Simulation summary

[PBEsol] MgSiO3 post-perovskite in Cmcm: reflectance at 589 nm = 9.168 %, n(589 nm) = 1.869, k (589 nm) = 0.000, n(193 nm) = 2.096, k (193 nm) = 0.153; vs measured: MgSiO3 (clinoenstatite, P21/c): refractive index 1.654 (at 589 nm)